Computed values

Calculations on a neutral Ca vacancy defect (Vac_Ca) in CaPd7 in Fm-3m, no. 225 (supercell of 32 atoms) with r2SCAN meta-GGA yield a density of states within about 0.4 eV of the Fermi level of 1.205 states/eV per atom.

Calculations on SrZrCu10 in Pmmm, no. 47 with HISS yield a density of states within about 0.4 eV of the Fermi level of 0.378 states/eV per atom.

With DFT (PBEsol), we obtain for VNi14Ga in P4/mmm, no. 123 a density of states within about 0.4 eV of the Fermi level of 1.381 states/eV per atom, a spin polarisation near the Fermi level of -35.42 % and a largest spin moment on one atom of 0.648 μB.

With DFT (PBEsol), we obtain for Nb9SeS8 in R3m, no. 160 (large pair separation) a density of states within about 0.4 eV of the Fermi level of 0.589 states/eV per atom and an interaction energy of the pair (negative for attraction) of -0.051 eV.

Calculations on BaInTeO6 in P312, no. 149 with HSE06 hybrid DFT yield a density of states within about 0.4 eV of the Fermi level of 0.592 states/eV per atom.

With HSE06 hybrid DFT, we obtain for an Al dopant on a Mg site (Al_Mg) (site 2 of 3) in Ba2Mg3Si4 in C2/m, no. 12 (doped with 16.7% aluminum) a density of states within about 0.4 eV of the Fermi level of 0.258 states/eV per atom.

Calculations on a neutral Nb vacancy defect (Vac_Nb) in Ba2TiNbO6 in Fm-3m, no. 225 (supercell of 40 atoms) with MGGAC yield a density of states within about 0.4 eV of the Fermi level of 0.210 states/eV per atom.

Calculations on a La dopant on a Sr site (La_Sr) in SrPdIn4 in P21/m, no. 11 (1-in-4 replacement) with r2SCAN+SOC yield a density of states within about 0.4 eV of the Fermi level of 0.358 states/eV per atom.